Simulation summary

Within r2SCAN-D4/SMD//B3LYP-D4, aqueous Si-Ge scission with OH⁻ as the etching species (SiH<sub>2</sub>(GeH<sub>3</sub>)-GeH<sub>3</sub> cluster for SiGe) (no further explicit waters, etchant at 1 mol/L, associative path) (remark: this method missed its lab check; with so few waters the barrier may be far off; ωB97M-V's barriers for Ge and SiGe are far above those from measured etch rates) is found to have a Gibbs free energy barrier at 25 °C (largest rise from the reactants or any preceding minimum) of 25.1 kJ/mol and a common logarithm of the transition-state theory (TST) rate per bond per second in 1 molar etchant at 25 °C of 8.4.
One impact of a neutral 25 eV Xe atom on p(2×2) asymmetric-dimer model of clean Si(100) (incident along the normal, aimed at a point 0.1 Å from the highest Si atom, on a line that passes 0.10 Å from Si at the top and 1.82 Å from Si 1.4 Å below the top, slab at 0 K) was studied in r2SCAN molecular dynamics (remark: not checked against measurements; the slab is thin for this impact; one trajectory, not a mean), where its final kinetic energy of the scattered Xe atom equals 3.41 eV, its Xe energy retention on reflection equals 13.7 %, its off-normal exit angle of the reflected Xe projectile equals 4 degrees and its angle between the incoming and outgoing velocity vectors of the reflected xenon equals 176 degrees.
An O atom (bonded to 1 Pt at 2.05 Å and 2 Zr at 2.07 to 2.14 Å; 2.1 Å into the amorphous ZrO2 from the electrode's outer plane) in a stack of pair of Pt(111) electrodes separated by amorphous ZrO<sub>2</sub> was studied in LAK ΔSCF on r2SCAN geometries (remark: atoms' shifts narrowly missed their lab check; one small model of the interface; the shift's zero is unsure by a few tenths of an eV), where its E<sub>B</sub> − ⟨E<sub>B</sub>⟩ for O 1s (average taken in amorphous ZrO<sub>2</sub>, 3–5.5 Å from the metal) equals 0.01 eV.
Within LAK on r2SCAN geometries, an O atom (bonded to 3 In and 1 Ga at 1.82 to 2.53 Å) in a-In–Ga–Zn–O with cation ratio In:Ga:Zn = 2:1:1 (defect-free, quenched sample 8) (remark: such values missed their lab check; a learned potential made the glass) is found to have a ¹⁷O C_Q of -4.24 MHz.
Within LAK on r2SCAN geometries, an O atom (bonded to 3 In; 3.96 Å from the defect) at interstitial H (charge +1; as a hydroxyl; nearest metals In at 2.6 Å, In at 2.6 Å, In at 2.6 Å, In at 2.8 Å and In at 3.4 Å) in amorphous indium zinc oxide with an atomic In:Zn ratio of 5:1 (remark: such values missed their lab check; a learned potential made the glass) is found to have a ¹⁷O C_Q of 4.99 MHz.
An O atom (bonded to 1 In and 2 Ga; 3.74 Å from the defect) at interstitial H (charge +1; as a hydroxyl; nearest metals Ga at 2.2 Å, In at 2.6 Å, In at 3.0 Å, Ga at 3.1 Å and In at 3.2 Å) in amorphous indium gallium oxide with an atomic In:Ga ratio of 3:1 was studied in HSE06 on r2SCAN geometries (remark: such values missed their lab check; a learned potential made the glass), where its ¹⁷O C_Q equals 4.95 MHz.
Within PBEsol on HSE06 geometries, a Ge dangling bond (backed by two Ge and one O) with added F (charge 0; 0.2 Å into the amorphous HfO2 from the interface; nearest its centre are F at 0.9 Å, Ge at 0.9 Å and O at 2.1 Å) in a stack of HfO<sub>2</sub>/Ge(001) interface (remark: atoms' shifts narrowly missed their lab check; one small model of the interface) is found to have a defect-induced Ge 2p BE shift in the initial-state approximation (one atom, 0.9 Å from the defect center) of 0.32 eV, a defect-induced O 1s BE shift in the initial-state approximation (one atom, 2.1 Å from the defect center) of 0.02 eV, a defect-induced Ge 2p BE shift in the initial-state approximation (one atom, 2.8 Å from the defect center) of 0.08 eV, a defect-induced Ge 2p BE shift in the initial-state approximation (one atom, 3.0 Å from the defect center) of 0.09 eV, a defect-induced O 1s BE shift in the initial-state approximation (one atom, 3.1 Å from the defect center) of -0.21 eV and a defect-induced O 1s BE shift in the initial-state approximation (one atom, 3.3 Å from the defect center) of -0.30 eV.
Within r2SCAN-D4//ωB97X-D3(BJ), the gas-phase oxidative addition Rh(C<sub>2</sub>H<sub>4</sub>)<sub>2</sub>(acac) + PH<sub>3</sub> -> RhH(C<sub>2</sub>H<sub>4</sub>)<sub>2</sub>(acac)(PH<sub>2</sub>) (acac = acetylacetonate) (acac: acetylacetonate) (remark: the same calculation in ωB97M-V missed its lab check on transition metals' reaction enthalpies) is found to have a Δ<sub>r</sub>H(298 K) of 11.0 kJ/mol.
Within r2SCAN+rVV10, Bi-site Mn in rhombohedral Bi<sub>2</sub>Te<sub>3</sub> (R-3m, no. 166) is found to have a shortest Mn–Te bond length, q = 0 of 2.76 Å, a Mn dopant offset from the lattice site at q = 0 of 0.25 Å, a shortest Mn–Te bond length, q = -1 of 2.89 Å and a Mn dopant offset from the lattice site at q = -1 of 0.12 Å.
the reaction Ni(tmeda)Cl2* + Al(CH3)2* → Ni(tmeda)Cl* + Al(CH3)2Cl* on Ni(111) (tmeda: tetramethylethylenediamine) was studied in r2SCAN+rVV10//rev-vdW-DF2 (remark: this method puts whole depositions too far uphill; a bond is so stretched that an adsorbate may be little more than its pieces; a pose with a barely broken bond is lower), where its energy of reaction with all species adsorbed separately equals -0.90 eV.
The band of the O-H stretch of weakly hydrogen-bonded OH bonded to Ga and Si (one mode per cell) at the reacting site before the step Ga-O-H* + HfCl4 → Ga-O-HfCl3* + HCl (earlier: GaMe3 binds at O-H and loses Me as CH4, then H2O replaces the grafted group's Me with OH, releasing CH4 (twice)) on (101)-oriented alpha-cristobalite SiO<sub>2</sub> with 4.9 Q3 Si-OH surface sites per nm² (1.6 nm² cell) was studied in rev-vdW-DF2, where its mean bond distance of the stretching bonds equals 0.990 Å.
gaseous RhCl(PF3)2 (10 Pa in 100 Pa of N2) was studied in unimolecular rate theory on ωB97M-V//PBE0-D3(BJ) (remark: this method missed its lab check on main-group rates; faster routes may be missing), where its log10(k<sub>max</sub> / s⁻¹) for total one-step unimolecular decomposition at 100 °C, with k<sub>max</sub> an upper bound equals -9.3, its log10(k<sub>max</sub> / s⁻¹) for total one-step unimolecular decomposition at 200 °C, with k<sub>max</sub> an upper bound equals -3.0 and its log10(k<sub>max</sub> / s⁻¹) for total one-step unimolecular decomposition at 300 °C, with k<sub>max</sub> an upper bound equals 1.0.